WC predicts that rock-salt TiC (Fm-3m) has a DOS within ~0.2 eV of E_F of 0.149 states/eV per atom.

HISS predicts that LiZn₂GaPb (I4̄m2) has a DOS within ~0.2 eV of E_F of 0.229 states/eV per atom.